Computed values

hexagonal C(0001) deposited on rhombohedral ZnPtF6(12-32) | r²SCAN+rVV10 (remark: this method failed a lab check: work of separation) | work of separation: 0.255 J/m²
β-Ta2N(0001) deposited on orthorhombic SrSn(010) | r²SCAN+rVV10 | work of separation: 1.94 J/m² | shortest distance across: 2.98 Å | contact potential: 3.03 eV
rhombohedral KErTe2(0001) deposited on rhombohedral RbTmO2(10-14) | r²SCAN+rVV10 | work of separation: 0.464 J/m² | shortest distance across: 2.55 Å | interface dipole: -0.687 eV
rhombohedral RbDyO2(10-11) deposited on tetragonal AgInS2(110) | r²SCAN+rVV10 | work of separation: 1.08 J/m² | shortest distance across: 2.03 Å | interface dipole: -3.26 eV
bct In(101) deposited on orthorhombic Ag3Sn(100), fit 3 | r²SCAN+rVV10 | work of separation: 1.33 J/m² | shortest distance across: 2.90 Å | contact potential: -0.577 eV
Fm-3m SrS(100) on C2/m Ga2O3(100) | r²SCAN+rVV10 | work of separation: 0.514 J/m² | shortest distance across: 2.58 Å | interface dipole: -0.833 eV
F-43m BeSe(110) on Fm-3m Mg2Si(110) | r²SCAN+rVV10 | work of separation: 0.454 J/m² | shortest distance across: 2.41 Å | interface dipole: 0.749 eV
bct In(110) deposited on hexagonal Mg(0001), fit 4 | r²SCAN+rVV10 | work of separation: 1.11 J/m² | shortest distance across: 2.88 Å | contact potential: 0.214 eV
I4/m Nb5Te4(110) on P-1 CaGe2O5(10-1) | r²SCAN+rVV10 (remark: this method failed a lab check: work of separation) | work of separation: 1.20 J/m²
Cu3Au-type NbIr3(100) deposited on cubic MgSe2(100) | r²SCAN+rVV10 (remark: this method failed a lab check: work of separation) | work of separation: 2.84 J/m²
P63/mmc Ti(10-10) on I41/amd Mg2NF(001) | r²SCAN+rVV10 (remark: this method failed a lab check: work of separation) | work of separation: 2.17 J/m²
P4/mmm FeNi(100) on I-42d CdSnAs2(110) | r²SCAN+rVV10 (remark: this method failed a lab check: work of separation) | work of separation: 2.82 J/m²
triclinic HfZrO4(101) [baddeleyite (-101)] deposited on orthorhombic Sr2PdO3(001) | r²SCAN+rVV10 | work of separation: 1.13 J/m² | shortest distance across: 2.09 Å | interface dipole: 2.11 eV
rhombohedral RbLuO2(10-14) deposited on hexagonal CdSe(11-20) | r²SCAN+rVV10 | work of separation: 0.583 J/m² | shortest distance across: 2.19 Å | interface dipole: -1.64 eV
P63/mmc Pr(0001) on P63/mmc Mg(0001) | r²SCAN+rVV10 | work of separation: 1.65 J/m² | shortest distance across: 3.17 Å | contact potential: -0.512 eV
tetragonal CoSn2(110) deposited on cubic La(100) | r²SCAN+rVV10 | work of separation: 2.60 J/m² | shortest distance across: 3.02 Å | contact potential: 1.71 eV
Cmcm ZrSi2(010) on R-3m Bi2Te3(0001) | r²SCAN+rVV10 (remark: this method failed a lab check: work of separation) | work of separation: 1.10 J/m²
cubic TiPtSn(100) deposited on cubic Si(100), fit 2 | r²SCAN+rVV10 | work of separation: 2.47 J/m² | shortest distance across: 2.38 Å | interface dipole: -0.518 eV
β-TeO3(10-11) deposited on rhombohedral Al2O3(01-12), fit 3 | r²SCAN+rVV10 | work of separation: 1.94 J/m² | shortest distance across: 1.75 Å | interface dipole: 2.75 eV
Pnma GdScO3(100) on F-43m GaP(110) | r²SCAN+rVV10 | work of separation: 1.42 J/m² | shortest distance across: 1.92 Å | interface dipole: -1.22 eV
ZrO2(111) (baddeleyite structure)–Sb(0001) interface | r²SCAN+rVV10 (remark: this method failed a lab check: a work of adhesion's change between two substrates) | work of separation: 0.320 J/m² | work of adhesion (at most twice the metal's surface energy): 0.325 J/m²
rhombohedral CrGeTe3(0001) deposited on trigonal La2O3(0001) | r²SCAN+rVV10 | work of separation: 0.428 J/m² | shortest distance across: 3.36 Å | interface dipole: -0.100 eV
tetragonal BaMoO4(001) deposited on cubic NaCl(100) | r²SCAN+rVV10 | work of separation: 0.592 J/m² | shortest distance across: 2.30 Å | interface dipole: 0.267 eV
InSe(0001) (P63/mmc) deposited on trigonal SrZn2P2(0001) | r²SCAN+rVV10 | work of separation: 0.468 J/m² | shortest distance across: 2.72 Å | interface dipole: -0.567 eV